Calculated properties

Crystal  Symmetry  Theory  G [GPa]  Young's modulus [GPa]  Lateral contraction ratio ν  Mass density [g/cm^3]  Bulk modulus B [GPa]  Ranganathan–Ostoja-Starzewski anisotropy index
LaY₂Se₃  P3̄m1  r2SCAN+rVV10  36.3  95.0  0.31  6.12  82.6  4.2
YPd₄Au  F4̄3m  DFT-r2SCAN  56.2  150  0.33  11.3  149  0.11